DFT-PBEsol run on individual Ti adatom on Ru(0001) at +3% (tensile) in-plane biaxial strain (remark: the same calculation in r2SCAN+rVV10 missed its lab check on metal adatoms) finished: Ead, free-atom reference (negative for exothermic adsorption) = -6.858 eV
r2SCAN+rVV10 run on single Ni adatom on monolayer WS2 (remark: this method missed its lab check on metal adatoms) finished: Ead, free-atom reference (negative for exothermic adsorption) = -2.991 eV
DFT-PBEsol run on individual Mn adatom on Ag(111) at +1.5% (tensile) in-plane biaxial strain (remark: the same calculation in r2SCAN+rVV10 missed its lab check on metal adatoms) finished: Ead, free-atom reference (negative for exothermic adsorption) = -2.307 eV
r2SCAN+rVV10 run on Co_1 on Rh(110) (remark: this method missed its lab check on metal adatoms; the slab's magnetism may be an artefact) finished: Ead, free-atom reference (negative for exothermic adsorption) = -4.551 eV
r2SCAN+rVV10 run on single Co adatom on Al(111) with Sn in a quarter of its top layer (remark: this method missed its lab check on metal adatoms; the adatom is metastable, as it's lower once it enters or rearranges the surface; functionals disagree on its spin; the added element's arrangement is assumed) finished: Ead, free-atom reference (negative for exothermic adsorption) = -3.723 eV
r2SCAN+rVV10 run on single Re atom on bare low-quartz SiO2(0001) whose surface is closed by siloxane bridges (remark: this method missed its lab check on metal adatoms; the adatom is metastable, as it's lower once it enters or rearranges the surface) finished: Ead, free-atom reference (negative for exothermic adsorption) = -0.162 eV
rev-vdW-DF2 run on single Pb atom adsorbed on clean TaC(100) (remark: the same calculation in r2SCAN+rVV10 missed its lab check on metal adatoms) finished: Ead, free-atom reference (negative for exothermic adsorption) = -3.182 eV
r2SCAN+rVV10 run on a single Na adatom on Ni(111) (remark: this method missed its lab check on metal adatoms) finished: Ead, free-atom reference (negative for exothermic adsorption) = -2.380 eV
r2SCAN+rVV10 run on a single N adatom on Pt(100) (remark: not checked against measurements) finished: Ead, free-atom reference (negative for exothermic adsorption) = -4.528 eV
r2SCAN+rVV10 run on lone Pt adatom on 3% biaxially compressed Ta(110) (remark: this method missed its lab check on metal adatoms) finished: Ead, free-atom reference (negative for exothermic adsorption) = -7.587 eV
r2SCAN+rVV10 run on In_1 on Au(100) (remark: this method missed its lab check on metal adatoms) finished: Ead, free-atom reference (negative for exothermic adsorption) = -3.516 eV
RPBE run on Sn_1 on Mo(100) (remark: the same calculation in r2SCAN+rVV10 missed its lab check on metal adatoms) finished: Ead, free-atom reference (negative for exothermic adsorption) = -4.476 eV
HSE06+D3(BJ)//r2SCAN+rVV10 run on single Mo atom adsorbed on clean InAs(110) (remark: the same calculation in r2SCAN+rVV10 missed its lab check on metal adatoms; the adatom is metastable, as it's lower once it enters or rearranges the surface; it lies within the top layers, so is no ordinary adatom; functionals disagree on its spin) finished: Ead, free-atom reference (negative for exothermic adsorption) = -2.604 eV
DFT-PBEsol run on adsorbed Bi monomer on fully Cl-capped Si(111) (one Cl per topmost Si) (remark: the same calculation in r2SCAN+rVV10 missed its lab check on metal adatoms; the adatom is metastable, as it's lower once it enters or rearranges the surface) finished: Ead, free-atom reference (negative for exothermic adsorption) = -0.077 eV
r2SCAN+rVV10 run on a single S adatom on Cu(100) (remark: not checked against measurements) finished: Ead, free-atom reference (negative for exothermic adsorption) = -5.282 eV
r2SCAN+rVV10 run on single Co adatom on Co(0001) with 1/4 ML of adsorbed O (remark: this method missed its lab check on metal adatoms; the added element's arrangement is assumed) finished: Ead, free-atom reference (negative for exothermic adsorption) = -4.119 eV
DFT-PBEsol run on individual Pt adatom on Ir(111) at +3% (tensile) in-plane biaxial strain (remark: the same calculation in r2SCAN+rVV10 missed its lab check on metal adatoms) finished: Ead, free-atom reference (negative for exothermic adsorption) = -5.605 eV
RPBE run on Pb_1 on Hf(0001) (remark: the same calculation in r2SCAN+rVV10 missed its lab check on metal adatoms; the slab's magnetism may be an artefact) finished: Ead, free-atom reference (negative for exothermic adsorption) = -3.356 eV
rev-vdW-DF2 run on a single Hf adatom on θ-TaN(0001), with a full layer of NH in the places of the next N (remark: the same calculation in r2SCAN+rVV10 missed its lab check on metal adatoms; it has partly or wholly broken a bond of the surface; an idealized termination) finished: Ead, free-atom reference (negative for exothermic adsorption) = -7.764 eV
r2SCAN+rVV10 run on single Cu adatom on monolayer h-BN under 3% of biaxial tension (remark: this method missed its lab check on metal adatoms) finished: Ead, free-atom reference (negative for exothermic adsorption) = -0.639 eV
RPBE run on single N atom adsorbed on clean RuO2(110) (remark: not checked against measurements; the adatom is metastable, as it's lower once it enters or rearranges the surface; the slab's magnetism may be an artefact) finished: Ead, free-atom reference (negative for exothermic adsorption) = -3.804 eV
RPBE run on single Re atom adsorbed on the pristine β-Mo2N(001) surface (remark: the same calculation in r2SCAN+rVV10 missed its lab check on metal adatoms; the adatom is metastable, as it's lower once it enters or rearranges the surface; functionals disagree on its spin) finished: Ead, free-atom reference (negative for exothermic adsorption) = -4.283 eV
HSE06+D3(BJ)//r2SCAN+rVV10 run on Na on 1L 1T-ZrS2 (one adsorbed atom) (remark: the same calculation in r2SCAN+rVV10 missed its lab check on metal adatoms; the program warned about an electronic state; may depend on the cell and k-mesh) finished: Ead, free-atom reference (negative for exothermic adsorption) = -2.573 eV
HSE06+D3(BJ)//r2SCAN+rVV10 run on Au on 1L 1T-PtSe2 (one adsorbed atom) (remark: the same calculation in r2SCAN+rVV10 missed its lab check on metal adatoms; the program warned about an electronic state; may depend on the cell and k-mesh) finished: Ead, free-atom reference (negative for exothermic adsorption) = -1.388 eV